Simulation summary

MnSn6 in Cmcm by vdW-DF-cx -> computed band gap E_g 0.00 eV
AlSiSb in P3m1, -1.5% biaxial strain in the (11-20) plane by DFT-r2SCAN -> computed band gap E_g 0.24 eV
Ti3AuIn2 in P4/mmm, -1.5% biaxial strain in the (001) plane by rSCAN -> computed band gap E_g 0.00 eV
reidite (ZrSiO4) in I4_1/a, at 8 GPa by DFT (LDA) -> computed band gap E_g 4.30 eV; vs experimental value: ZrSiO4 (amorphous) at ambient pressure: band gap = 6.0 eV
PtCd2Ag2 in Cm by DFT-HSE06 -> computed band gap E_g 0.00 eV
BaMoAsO6 in P312 by DFT-HSE06 -> computed band gap E_g 1.56 eV
Ag8Zr in I4/mmm by vdW-DF-cx -> computed band gap E_g 0.00 eV
C10H10Br4N2Pt in C2/m by HISS -> computed band gap E_g 2.27 eV
La4As2SbBi in P2/m, -1.2% uniaxial strain along [100] by DFT-HSE06 -> computed band gap E_g 0.00 eV
PdIn in Pm-3m, +3% biaxial strain in the (111) plane by DFT-PBEsol -> computed band gap E_g 0.00 eV; vs experimental value: unstrained PdIn (B2, Pm-3m): band gap = 0 eV (a metal, no gap)
OsS2Br12 in C2/m, at 0.5 GPa by DFT-HSE06 -> computed band gap E_g 1.22 eV
keatite (SiO2) in P4_32_12, -0.75% uniaxial strain along [001] by DFT-HSE06 -> computed band gap E_g 7.50 eV; vs experimental value: unstrained SiO2 (quartz, P3121): band gap = 9.0 eV (approximate)
Mg2CdHg2Te5 in C222 by r2SCAN+rVV10 -> computed band gap E_g 1.03 eV
C10H12N4O5Se in P1 by mBJ -> computed band gap E_g 3.96 eV
Hf3S2Te4 in P3m1 by DFT-HSE06 -> computed band gap E_g 0.00 eV
Co3Au3Sn2 in Pm, +2% uniaxial strain along [010], other dimensions held by DFT-HSE06 -> computed band gap E_g 0.00 eV
Ca4As2ClI in R-3m, R-3m order with 20% unlike pairs by DFT-HSE06 -> computed band gap E_g 2.11 eV
Co2ZrSi2 in I4/mmm, +3% biaxial strain in the (100) plane by DFT-HSE06 -> computed band gap E_g 0.00 eV
HfV3SiC2 in Cmcm by DFT-r2SCAN -> computed band gap E_g 0.00 eV
YSc2AlN4 in C2/m, +2% biaxial strain in the (010) plane, other dimensions held by optB88-vdW -> computed band gap E_g 0.47 eV
C52H46O4 in P-1, at 3 GPa by M06-2X -> computed band gap E_g 4.75 eV
C3H12AlN in R3m by HSE06+D3 -> computed band gap E_g 6.69 eV
CsNpAgS3 in Cmcm by DFT (LDA) -> computed band gap E_g 0.00 eV
Cs2KMoBr6 in Fm-3m by DFT-HSE06 -> computed band gap E_g 3.39 eV
CrAl3 in I4/mmm, +2% uniaxial strain along [001], other dimensions held by DFT-r2SCAN (remark: not the ground state) -> computed band gap E_g 0.00 eV
Y2WCo2 in Immm by PBEsol+DMFT -> computed band gap E_g 0.00 eV
S in P-1, at 0.5 GPa by HSE12s -> computed band gap E_g 3.26 eV; vs experimental value: S (orthorhombic, Fddd) at ambient pressure: band gap = 2.6 eV
LaTlSe2 in R-3m by DFT-PBEsol -> computed band gap E_g 1.44 eV
Cs2AuRhF6 in Fm-3m, on the lattice of Cs2AgRhF6 by HLE17 -> computed band gap E_g 1.68 eV
ZrSeTe in C2/m, -0.8% uniaxial strain along [010] by r2SCAN+D3(BJ) -> computed band gap E_g 0.00 eV
SrZn2O3 in Immm by DFT-HSE06 -> computed band gap E_g 2.97 eV
Cs2Tl2NiPdSe4 in Pmm2 by CAM-B3LYP -> computed band gap E_g 3.31 eV